| Compound | Space group | System | Theory | Remark | Initial-state chemical shift of the oxygen 1s binding energy, referenced to the perfect lattice, for the atom with the higher value of 2 distinct kinds lying 3.2 Å from the centre of the defect [eV] | Initial-state O 1s core-level shift (CLS) in binding energy vs. pristine bulk, mean over 2 atoms 3.3 Å from the defect centre [eV] | Mean O 1s BE shift vs. defect-free bulk in the initial-state approximation (2 atoms 3.4 Å from the defect centre, lower-valued of 2 groups at this distance) [eV] | Initial-state chemical shift of the oxygen 1s binding energy, referenced to the perfect lattice, for the atom with the higher value of 2 distinct kinds lying 3.4 Å from the centre of the defect [eV] |
|---|---|---|---|---|---|---|---|---|
| HfSiO4 | I41/amd | Y on Hf's site next to a vacancy of O, charge -1 | DFT (r2SCAN) | such values missed their lab check | -0.62 | -0.15 | -0.51 | -0.44 |